Simulation summary

We ran HSE06 on Ge adsorbed on free-standing single-layer 2H-MoTe₂ (remark: a charge is only barely stable) and found that its most stable charge state for EF at midgap is 0.00 e, its highest stable charge state is 2 e and its minimum stable defect charge q_min is -1 e.
We ran dielectric-dependent range-separated hybrid r2SCAN on O on Se's site beside O on Se's site in the same plane in free-standing monolayer 2H-MoSe₂ and found that its most stable charge state for EF at midgap is 0.00 e and its one and only stable charge state is 0.00 e.
When substitutional C at the S site in a freestanding 2H-MoS₂ monolayer under a tensile biaxial strain of 4% is calculated with rev-vdW-DF2, the most stable charge state for EF at midgap is 0.00 e.
We ran rev-vdW-DF2 on an adatom of Ca on free-standing monolayer 2H-WS2 and found that its most stable charge state for EF at midgap is 1 e.
When adsorbed Pd atom (Pd_ad) on free-standing monolayer 1T-HfSe₂ is calculated with dielectric-dependent range-separated hybrid r2SCAN, the most stable charge state for EF at midgap is 0.00 e and the one and only stable charge state is 0.00 e.
When (CH)_Se defect in isolated 1L 1T-ZrSe₂ is calculated with rev-vdW-DF2, the most stable charge state for EF at midgap is -1 e.
We ran rev-vdW-DF2 on an adatom of H on free-standing monolayer WSe2 (2H) under 2% biaxial compression and found that its most stable charge state for EF at midgap is 0.00 e.
When an interstitial Si atom located within the sheet of suspended monolayer WSi₂N₄ is calculated with r2SCAN+rVV10, the most stable charge state for EF at midgap is 0.00 e.
We ran dielectric-dependent range-separated hybrid r2SCAN on Ga on In's site beside a vacancy of Se in free-standing monolayer InSe and found that its most stable charge state for EF at midgap is 0.00 e, its highest stable charge state is 2 e and its minimum stable defect charge q_min is -1 e.
When an adatom of Fe on free-standing monolayer h-BN is calculated with rev-vdW-DF2, the most stable charge state for EF at midgap is 0.00 e.
When F adsorbed on free-standing single-layer 2H-WTe₂ is calculated with HSE06, the most stable charge state for EF at midgap is -1 e, the highest stable charge state is 1 e and the minimum stable defect charge q_min is -1 e.
When Cl on an inner site of S in free-standing monolayer TiS3 is calculated with r2SCAN+rVV10, the most stable charge state for EF at midgap is 1 e.